We ran HSE06 on r2SCAN geometries on 4H-SiC (P63mc) with Cd on 1.56% of the C sites (7.6×10²⁰ cm⁻³) (periodic array of neutral dopants, site beside 4 Si (hexagonal), at the undoped r2SCAN lattice, site symmetry 3m, no spin-orbit coupling) (remark: not checked against measurements; other states lie between the host-like edges) and found that its calculated doping-induced change in the separation of the host-like conduction and valence band edges is 0.157 eV and its calculated occupied–unoccupied gap of the doped cell on the sampled k-grid is 0.683 eV. When wurtzite CdSe (P6₃mc) in which 2.78% of the Se sites hold Cl, a dopant density of 4.9×10²⁰ cm⁻³ (periodic array of neutral dopants, at the undoped r2SCAN+rVV10 lattice, no spin-orbit coupling) is calculated with r²SCAN (remark: the same calculation in HSE06 missed its lab check), the calculated doping-induced change in the separation of the host-like conduction and valence band edges is -0.032 eV. When ZnSe (F-43m) with N replacing 3.12% of the Se atoms (6.9×10²⁰ cm⁻³) (periodic array of neutral dopants, at the undoped r2SCAN lattice, no spin-orbit coupling) is calculated with HSE06 on r2SCAN geometries (remark: this method missed its lab check), the calculated doping-induced change in the separation of the host-like conduction and valence band edges is -0.154 eV. When 2H-WSe2 (space group P63/mmc) with Sb replacing 2.08% of the Se atoms (6.7×10²⁰ cm⁻³) (bulk layered crystal, periodic array of neutral dopants, at the undoped r2SCAN+rVV10 lattice, no spin-orbit coupling) is calculated with HSE06 on r2SCAN+rVV10 geometries (remark: this method missed its lab check), the calculated doping-induced change in the separation of the host-like conduction and valence band edges is -0.082 eV. We ran LAK on r2SCAN geometries on α-Ga2O3 (R-3c) with Ce on 6.25% of the Ga sites (2.6×10²¹ cm⁻³) (periodic array of neutral dopants, at the undoped r2SCAN lattice, no spin-orbit coupling) (remark: the same calculation in HSE06 missed its lab check; dopant states pin the Fermi level, so the carrier count is an estimate) and found that its calculated doping-induced change in the separation of the host-like conduction and valence band edges is 0.319 eV. When crystalline GaSb (F-43m) containing 6.25 Sn_Ga impurities per hundred Ga sites (1.1×10²¹ cm⁻³) (periodic array of neutral dopants, at the undoped r2SCAN+rVV10 lattice, no spin-orbit coupling) is calculated with HSE06 on r2SCAN geometries (remark: this method missed its lab check), the calculated doping-induced change in the separation of the host-like conduction and valence band edges is -0.048 eV. When Hf_Zn-doped Zn2SnO4 (P4122) at 3.12% Zn-site occupancy, 7.7×10²⁰ cm⁻³ (periodic array of neutral dopants, site beside 6 O, at the undoped r2SCAN lattice, no spin-orbit coupling) is calculated with r²SCAN (remark: the same calculation in HSE06 missed its lab check), the calculated doping-induced change in the separation of the host-like conduction and valence band edges is -0.042 eV. We ran TASK on r2SCAN geometries on In2O3 (Ia-3) with Ti on 1.56% of the In sites (4.8×10²⁰ cm⁻³) (periodic array of neutral dopants, site beside 6 O, at the undoped r2SCAN lattice, site symmetry 2, no spin-orbit coupling) (remark: the same calculation in HSE06 missed its lab check; another form is close in energy, and other methods may prefer it) and found that its calculated doping-induced change in the separation of the host-like conduction and valence band edges is 0.017 eV. When MgZnO2 (Pmc21) with Ga on 3.12% of the Zn sites (6.6×10²⁰ cm⁻³) (ordered alloy, periodic array of neutral dopants, at the undoped r2SCAN lattice, no spin-orbit coupling) is calculated with LAK on r2SCAN geometries (remark: the same calculation in HSE06 missed its lab check), the calculated doping-induced change in the separation of the host-like conduction and valence band edges is -0.053 eV. When 2H-MoS2 (space group P63/mmc) with I replacing 2.08% of the S atoms (7.7×10²⁰ cm⁻³) (bulk layered crystal, periodic array of neutral dopants, at the undoped r2SCAN+rVV10 lattice, no spin-orbit coupling) is calculated with LAK on r2SCAN+rVV10 geometries (remark: not checked against measurements; its carriers are neither clearly free nor bound), the calculated doping-induced change in the separation of the host-like conduction and valence band edges is -0.067 eV. We ran TASK on r2SCAN geometries on Si3Ge (P-4m2) with Pb on 2.08% of the Si sites (7.5×10²⁰ cm⁻³) (ordered alloy, periodic array of neutral dopants, site beside 2 Si and 2 Ge, at the undoped r2SCAN lattice, site symmetry mm2, no spin-orbit coupling) (remark: the same calculation in HSE06 missed its lab check; another form is close in energy, and other methods may prefer it) and found that its calculated doping-induced change in the separation of the host-like conduction and valence band edges is -0.045 eV. When 2H-WSe2 (P63/mmc) with 6.25% of the Se atoms replaced by F (2.0×10²¹ cm⁻³) (bulk layered crystal, periodic array of neutral dopants, at the undoped r2SCAN+rVV10 lattice, site symmetry m, no spin-orbit coupling) is calculated with LAK on r2SCAN+rVV10 geometries (remark: not checked against measurements; another form is close in energy, and other methods may prefer it; other states lie between the host-like edges), the calculated doping-induced change in the separation of the host-like conduction and valence band edges is 0.052 eV. We ran r2SCAN on r2SCAN+rVV10 geometries on 2H-WS2 (space group P63/mmc) with N replacing 1% of the S atoms (3.7×10²⁰ cm⁻³) (bulk layered crystal, periodic array of neutral dopants, at the undoped r2SCAN+rVV10 lattice, no spin-orbit coupling) (remark: the same calculation in HSE06 missed its lab check) and found that its calculated doping-induced change in the separation of the host-like conduction and valence band edges is -0.073 eV. When crystalline BAs (F-43m) containing 6.25 Si_B impurities per hundred B sites (2.3×10²¹ cm⁻³) (periodic array of neutral dopants, at the undoped r2SCAN lattice, no spin-orbit coupling) is calculated with HSE06 on r2SCAN geometries (remark: this method missed its lab check), the calculated doping-induced change in the separation of the host-like conduction and valence band edges is -0.167 eV. We ran TASK on r2SCAN geometries on Be-doped Si (Fd-3m, 7.7×10²⁰ cm⁻³, 1.56 at.% substitutional Be) (periodic array of neutral dopants, at the undoped r2SCAN lattice, no spin-orbit coupling) (remark: the same calculation in HSE06 missed its lab check) and found that its calculated doping-induced change in the separation of the host-like conduction and valence band edges is -0.128 eV. We ran r²SCAN on InSb (F-43m) with Ca replacing 3.12% of the In atoms (4.5×10²⁰ cm⁻³) (periodic array of neutral dopants, at the undoped r2SCAN+rVV10 lattice, no spin-orbit coupling) (remark: the same calculation in HSE06 missed its lab check) and found that its calculated doping-induced change in the separation of the host-like conduction and valence band edges is 0.082 eV. We ran TASK on r2SCAN geometries on AlSb (F-43m) with Ge replacing 1.56% of the Al atoms (2.7×10²⁰ cm⁻³) (periodic array of neutral dopants, at the undoped r2SCAN+rVV10 lattice, no spin-orbit coupling) (remark: not checked against measurements) and found that its calculated doping-induced change in the separation of the host-like conduction and valence band edges is 0.008 eV. We ran r²SCAN on AlSb (F-43m) with Ge replacing 1.56% of the Sb atoms (2.7×10²⁰ cm⁻³) (periodic array of neutral dopants, at the undoped r2SCAN+rVV10 lattice, no spin-orbit coupling) (remark: the same calculation in HSE06 missed its lab check) and found that its calculated doping-induced change in the separation of the host-like conduction and valence band edges is -0.022 eV. We ran TASK on r2SCAN geometries on Zn2SnO4 (P4122) with Ga on 6.25% of the Zn sites (1.5×10²¹ cm⁻³) (periodic array of neutral dopants, site beside 6 O, at the undoped r2SCAN lattice, site symmetry 2, no spin-orbit coupling) (remark: the same calculation in HSE06 missed its lab check; another form is close in energy, and other methods may prefer it) and found that its calculated doping-induced change in the separation of the host-like conduction and valence band edges is -0.079 eV. When cubic SiC (3C, F-43m) with 3.12% of the silicon atoms replaced by selenium (1.5×10²¹ cm⁻³) (periodic array of neutral dopants, at the undoped r2SCAN lattice, site symmetry -43m, no spin-orbit coupling) is calculated with TASK on r2SCAN geometries (remark: the same calculation in HSE06 missed its lab check; another form is close in energy, and other methods may prefer it), the calculated doping-induced change in the separation of the host-like conduction and valence band edges is -0.123 eV. When diamond (Fd-3m) with 3.12% of the C atoms replaced by Ge (5.5×10²¹ cm⁻³) (periodic array of neutral dopants, at the undoped r2SCAN lattice, no spin-orbit coupling) is calculated with LAK on r2SCAN geometries (remark: the same calculation in HSE06 missed its lab check), the calculated doping-induced change in the separation of the host-like conduction and valence band edges is -0.380 eV. When carbon-doped GaAlAs2 (P-4m2) with [C_As] = 1.4×10²¹ cm⁻³ (6.25% of that sublattice) (ordered alloy, periodic array of neutral dopants, at the undoped r2SCAN lattice, no spin-orbit coupling) is calculated with TASK on r2SCAN geometries (remark: the same calculation in HSE06 missed its lab check), the calculated doping-induced change in the separation of the host-like conduction and valence band edges is -0.074 eV. When Y-substituted GaN (P63mc, Ga-site dopant fraction 1.39%, dopant density 6.1×10²⁰ cm⁻³) (periodic array of neutral dopants, at the undoped r2SCAN lattice, no spin-orbit coupling) is calculated with r²SCAN (remark: the same calculation in HSE06 missed its lab check), the calculated doping-induced change in the separation of the host-like conduction and valence band edges is 0.046 eV. When InGaZnO4 (R3m) containing 1.4×10²¹ cm⁻³ of Ce_In defects (11.1% of In sites) (crystal with Ga and Zn in separate layers, periodic array of neutral dopants, at the undoped r2SCAN lattice, no spin-orbit coupling) is calculated with TASK on r2SCAN geometries (remark: the same calculation in HSE06 missed its lab check; dopant states pin the Fermi level, so the carrier count is an estimate), the calculated doping-induced change in the separation of the host-like conduction and valence band edges is 0.141 eV.